{"compound": "theta-alumina", "system": "Ga substitutional on Al next to an interstitial H atom, charge state +1, C1 symmetry", "method": "PBEsol at r2SCAN's lattice", "bond length H-O (the shortest at the defect, 100-site cell, one k-point) [Å]": 1.155, "distance H···O (to the nearest acceptor that the defect's H faces, 100-site cell, one k-point) [Å]": 1.263}
{"compound": "o-hafnium oxide", "space_group": "Pca21", "system": "Y substitutional on Hf next to an interstitial H atom, charge state 0, C1 symmetry", "method": "r2SCAN meta-GGA", "bond length H-O (at the defect) [Å]": 0.972, "distance H···O (to the nearest acceptor that the defect's H faces) [Å]": 1.952, "net spin moment [μB]": 0}